First-principles data

Task: estimate the DFT-r2SCAN result for Mg3Ir3Ga2B (space group P-62m).
Answer: volume 14.0 Å³/atom

Task: estimate the r²SCAN+rVV10 result for La4PtPS2 (space group P2/m).
Answer: mean Bader charge (La) 1.63 e, mean Bader charge (Pt) -1.72 e, mean Bader charge (P) -1.83 e and mean Bader charge (S) -1.48 e

Task: estimate the DFT-r2SCAN result for Gd5As2O10I (space group C2/m).
Answer: mean Bader basin volume (Gd) 15.0 Å³, mean Bader basin volume (As) 14.3 Å³, mean Bader basin volume (O) 14.0 Å³ and mean Bader basin volume (I) 35.8 Å³

Task: estimate the DFT-r2SCAN result for NaBaAlF6 (space group Pna2_1).
Answer: electron effective mass 0.56 m_e

Task: estimate the r²SCAN+rVV10 result for Tl3Sc2UTe6 (space group C2/m).
Answer: electrons per atom (filled shells, U 5f) 3.2, band centre from the valence band top (filled shells, U 5f) -0.23 eV, electrons per atom (filled shells, Te 5s) 1.7, band centre from the valence band top (filled shells, Te 5s) -11.29 eV, electrons per atom (filled shells, Te 5p) 4.5 and band centre from the valence band top (filled shells, Te 5p) -2.80 eV

Q: What does DFT-r2SCAN give for MnNiRhGa (space group F-43m)?
A: The bulk modulus is 183 GPa.

In experiments on Ho2S3 (P21/m), the density is 5.92 g/cm³ (monoclinic).
Q: What does DFT-r2SCAN give for Ho2S3 (space group P2_1/m)?
A: The shear modulus is 35.5 GPa, the Young's modulus is 91.8 GPa, the Poisson ratio is 0.29, the density is 6.05 g/cm³, the hydrostatic bulk modulus is 74.0 GPa and the universal anisotropy index is 0.21.

Q: What does r²SCAN shifted to the HSE06 gap give for Rb2Bi(ClO4)5 (space group P-1)?
A: The refractive index at long wavelengths is 1.63, the electronic permittivity is 2.66, the refractive index at 589 nm is 1.65, the birefringence at long wavelengths is 0.029, the birefringence at 589 nm is 0.031 and the Abbe number is 54.

Q: What does DFT-r2SCAN give for Au5Ga (space group Cmmm)?
A: The states at the Fermi level per eV per atom of its element (Au 5d) is 0.094, the states at the Fermi level per eV per atom of its element (Ga 4s) is 0.13 and the states at the Fermi level per eV per atom of its element (Ga 4p) is 0.42.

Task: estimate the r²SCAN+U shifted to the HSE06 gap result for Sr10Mg2Fe3Mo5O30 (space group P-1).
Answer: refractive index at long wavelengths 2.39, electronic permittivity 5.73, refractive index at 589 nm 2.25, birefringence at long wavelengths 0.100, birefringence at 589 nm 0.218 and onset of direct absorption at 1 per μm 1.09 eV

Q: What does r²SCAN+rVV10 give for Rb3Ac2USe6 (space group C2/m)?
A: The other spins edge below the valence band top is 2.24 eV and the other spins edge above the conduction band bottom is 0.14 eV.

Task: estimate the DFT-r2SCAN result for Zr4FeSi (space group P4/mcc).
Answer: nearest neighbours (Fe–Fe) 2.63 Å, nearest neighbours (Si–Si) 2.63 Å and nearest neighbours (Zr–Fe) 2.80 Å

Task: estimate the DFT-r2SCAN result for Pd5Cu3 (space group Cmmm).
Answer: states at the Fermi level per eV per atom of its element (Pd 4d) 1.08 and states at the Fermi level per eV per atom of its element (Cu 3d) 0.27

Q: What does r²SCAN+rVV10 give for Tl2SmP2S7 (space group C2/c) (remark: 4f levels left out)?
A: The calculated band gap is 2.45 eV.

Task: estimate the r²SCAN+rVV10 result for Ba2MgThSe5 (space group Cmc21).
Answer: energy above hull 20 meV/atom, cohesive energy 4.99 eV/atom, density 5.69 g/cm³ and formation energy with spin-orbit coupling -2.085 eV/atom

Task: estimate the DFT-r2SCAN result for Ca5Ge3F (space group I4/mcm).
Answer: volume 24.0 Å³/atom